Q: What does DFT-r2SCAN give for GeKMn [P4/nmm]?
A: The energy relative to the most stable decomposition products is 10 meV/atom and the N(EF) is 0.28 per eV per atom.

Q: What does r2SCAN+rVV10 give for AsGaTeZn [Pmn2₁]?
A: The energy relative to the most stable decomposition products is 52 meV/atom and the cohesive energy of the solid is 3.01 eV per atom.